[PET-OMat-S+D3(BJ) (machine-learned potential)] COTe [R3m], +2% axial strain in the [11-20] direction (remark: without LO-TO splitting): highest-frequency Γ mode without LO–TO splitting = 1950 cm⁻¹
[DFT-HSE06] PtIn4 [Im-3m] (remark: without LO-TO splitting): highest-frequency Γ mode without LO–TO splitting = 194 cm⁻¹
[MACE-MPA-0 (machine-learned potential)] Sr3Ru2Se7 [I4/mmm] (remark: doubtful: it relaxed to a cell whose proportions differ from the given one's by over 8%; without LO-TO splitting): highest-frequency Γ mode without LO–TO splitting = 239 cm⁻¹
[EAM (force field)] WTi4 [C2/m] (remark: without LO-TO splitting): highest-frequency Γ mode without LO–TO splitting = 297 cm⁻¹